Formula	Space group	Case	Functional	Result
Ag2GeTe3	Imm2	-	r2SCAN	unit cell dimension a 4.462 Å; cell length b 13.23 Å; cell parameter along the c axis 6.378 Å; density ρ 5.918 g/cc; average nearest-neighbor distance 2.666 Å; smallest interatomic separation 2.585 Å
PdAu2Zn5	C2/m	Pt-on-Pd substitution, on 1 of 4 sublattice sites	r2SCAN	unit cell dimension a 5.874 Å; cell length b 5.865 Å; cell parameter along the c axis 7.484 Å; mean dopant–neighbour distance over the 14 closest atoms 2.846 Å; volume change per atom 0.066 %
Ge3SiC	Cm	-	r2SCAN	unit cell dimension a 12.03 Å; cell length b 3.671 Å; cell parameter along the c axis 9.007 Å; density ρ 4.927 g/cc; average nearest-neighbor distance 2.142 Å; ∠(a, c) of the conventional cell 119.0 degrees
Mn3Fe8Si5	Pm-3m	-	r2SCAN	unit cell dimension a 5.528 Å